Simulation summary

At the hybrid DFT (HSE06) level, the point defect Sb_i^0 in tetragonal Pd3MgCa2Sb4 (#115) (30-atom cell, chemical potentials of the pure elements) (remark: doubtful: it includes the strain energy of another functional's geometry) shows a defect formation energy of 1.9 eV.
According to MACE-MPA-0 (machine-learned potential), monoclinic InNiCoSb (#4) has a ΔEf of 0.1 eV per atom.